Calculated properties

compound	symmetry	system	functional	remark	result
NbSe2H	R3m	-	RPA@r²SCAN	-	energy of formation -0.8 eV per atom
K2AlGaSe4	I-4	-	GGA-PBEsol	-	mean electronic relative permittivity 5.178; long-wavelength refractive index (mean over directions) 2.276; birefringence (extraordinary less ordinary index) -0.077
TaZnNi	P6_3/mmc	-	DFT-LDA	-	energy of formation -0.2 eV per atom
YCuSe2	C2/m	-	AK13	doubtful	mean electron mass 1.16 electron masses
Mo2RuNi	P4/mmm	-	r²SCAN	-	volume 14 Å³ per atom
Ru2RhAl3	P4/mmm	-	GGA-PBEsol	without LO-TO splitting	top optical phonon 372 cm⁻¹
NaCdP	P6_3/mmc	-	DFT-LDA	-	volume 21 Å³ per atom
K3H2F	Immm	P = 3 GPa	r²SCAN	-	static permittivity 5
Pd3Ag	I4/mmm	-	r²SCAN+D3(BJ)	-	volume 15 Å³ per atom
Cs2PbF6	P-3m1	P = 4.5 GPa	GGA-PBEsol	-	volume 17 Å³ per atom
PbSi3CGe3	Pmm2	-	HSE	doubtful	calculated smallest direct gap 0.630 eV
Ta2MoB4	Immm	-	HSE	-	density of states within about 0.2 eV of the Fermi level 0.282 states/eV per atom